First-principles data

LiCaAlF₆ (space group P312)
functional: SevenNet-l3i5 (machine-learned potential)
energy relative to the P-31c order: 1.256 meV/atom